First-principles data

Task: estimate the PBEsol result for the SnS-type GeS monolayer (uniaxial strain ε = +2% (armchair), other in-plane axis fixed, optimized from a polar initial guess) (remark: not checked against measurements).
Answer: 2D stress σ along the armchair direction (σ > 0 for tension) 0.45 N/m and stress along the zig-zag direction (2D, positive for tension) 0.53 N/m

Task: estimate the r2SCAN result for an SnS-type monolayer of SnS (at -2% biaxial strain, relaxed from a polar start) (remark: not checked against measurements).
Answer: 2D stress σ along the armchair direction (σ > 0 for tension) -0.63 N/m and stress along the zig-zag direction (2D, positive for tension) -1.21 N/m

Task: estimate the r2SCAN result for an SnS-type monolayer of SnSe (at -2% strain along the armchair axis with the other axis held, relaxed from a polar start) (remark: not checked against measurements).
Answer: 2D stress σ along the armchair direction (σ > 0 for tension) -0.33 N/m and stress along the zig-zag direction (2D, positive for tension) -0.39 N/m

Q: What does LDA give for an SnS-type monolayer of SnTe (at +4% biaxial strain, relaxed from a polar start) (remark: not checked against measurements)?
A: The 2D stress σ along the armchair direction (σ > 0 for tension) is 1.82 N/m and the stress along the zig-zag direction (2D, positive for tension) is 2.32 N/m.